Simulation summary

1. Ba2Au3AgGa4 (P-4m2), neutral Ga-on-Au antisite (5-fold site), 30-atom cell, from the pure elements: MACE-MPA-0 (machine-learned potential) formation energy 0.35 eV
2. As3GeRh6Sr (P-6m2), neutral vacancy on the rhodium sublattice (12-fold site), relative to the pure elements, supercell of 33 atoms: PET-MAD-S 1.6 (machine-learned potential) formation energy 1.11 eV